Simulation summary

Compound  Symmetry  measured  Method  Bulk modulus [GPa]
fcc iridium  #225  bulk modulus = 360 GPa (fcc, 300 K, MgO pressure medium, to 35 GPa, XRD compression)  DFT-PBEsol  388